Calculated properties

B-doped Ge (Fd-3m, 2.0×10²⁰ cm⁻³, 0.463 at.% substitutional B), periodically repeated neutral dopants, lattice constants fixed at the undoped r2SCAN values, no SOC, L-point conduction band edge / TASK on r2SCAN geometries (remark: the same calculation in HSE06 missed its lab check) / absorption-edge blueshift: 0.318 eV / optical effective mass of holes m*$_{opt}$: 0.240 m_0 / unscreened free-carrier plasma energy: 1.08 eV
InAs (space group F-43m) doped with 6.6×10²⁰ cm⁻³ Be occupying 3.7% of the In sublattice, periodically repeated neutral impurity, at the pure host's r2SCAN+rVV10 lattice constants, SOC not included / HSE06 on r2SCAN geometries (remark: this method missed its lab check) / shift of the absorption onset to higher energy on adding as many holes to the rigid bands of the undoped host: 0.414 eV / rigid-band m*$_{opt}$ of the dopant-free host at matched hole concentration: 0.457 m_0 / unscreened plasmon energy of the undoped host at matched hole density in the rigid-band approximation (RBA): 1.41 eV
GaAs (F-43m) with Si on 3.7% of the Ga sites (8.1×10²⁰ cm⁻³), periodic array of neutral dopants, at the undoped r2SCAN lattice, no spin-orbit coupling / TASK on r2SCAN geometries (remark: the same calculation in HSE06 missed its lab check; the sampled k-points may miss some valleys) / increase in the optical gap ΔE$_g$,opt (undoped host, equal electron density in jellium): 0.741 eV / optical effective mass of the undoped host with the same number of electrons added in a jellium background: 0.213 m_0 / bare plasma frequency ω$_p$ of the dopant-free host with equally many electrons in jellium: 2.29 eV
InAs (space group F-43m) doped with 5.6×10²⁰ cm⁻³ Ge occupying 3.12% of the As sublattice, periodically repeated neutral impurity, at the pure host's r2SCAN+rVV10 lattice constants, SOC not included / LAK on r2SCAN geometries (remark: the same calculation in HSE06 missed its lab check) / absorption-edge blueshift: 0.289 eV / optical effective mass of holes m*$_{opt}$: 0.487 m_0 / unscreened free-carrier plasma energy: 1.25 eV
ZnO (P63mc) with Ga on 6.25% of the Zn sites (2.6×10²¹ cm⁻³), periodic array of neutral dopants, at the undoped r2SCAN lattice, no spin-orbit coupling / r2SCAN (remark: the same calculation in HSE06 missed its lab check) / rigid-band blue shift of the absorption edge of the undoped host at the same electron density: 1.998 eV / rigid-band electron optical effective mass of the undoped host at equal carrier density: 0.584 m_0 / bare plasma frequency ω$_p$ of the pristine host under rigid-band n-type doping to the same carrier density: 2.50 eV
InGaZnO$_4$ (R3m) containing 1.4×10²¹ cm⁻³ of Hf_Ga defects (11.1% of Ga sites), crystalline, Ga and Zn in distinct layers, ordered neutral dopants, lattice constants fixed at pristine r2SCAN values, SOC neglected / LAK on r2SCAN geometries (remark: the same calculation in HSE06 missed its lab check) / rigid-band blue shift of the absorption edge of the undoped host at the same electron density: 1.323 eV / rigid-band electron optical effective mass of the undoped host at equal carrier density: 0.466 m_0 / bare plasma frequency ω$_p$ of the pristine host under rigid-band n-type doping to the same carrier density: 2.01 eV
InP (F-43m) with 6.25% of the P atoms replaced by Si (1.2×10²¹ cm⁻³), periodically repeated neutral impurity, at the pure host's r2SCAN+rVV10 lattice constants, SOC not included / TASK on r2SCAN geometries (remark: the same calculation in HSE06 missed its lab check) / absorption-edge blueshift: 0.368 eV
In2O3 (Ia-3) with Nb on 6.25% of the In sites (1.9×10²¹ cm⁻³), periodic array of neutral dopants, site beside 6 O, at the undoped r2SCAN lattice, site symmetry 2, no spin-orbit coupling / LAK on r2SCAN geometries (remark: the same calculation in HSE06 missed its lab check; another form is close in energy, and other methods may prefer it) / rigid-band blue shift of the absorption edge of the undoped host at the same electron density: 1.680 eV / rigid-band electron optical effective mass of the undoped host at equal carrier density: 0.463 m_0 / bare plasma frequency ω$_p$ of the pristine host under rigid-band n-type doping to the same carrier density: 2.39 eV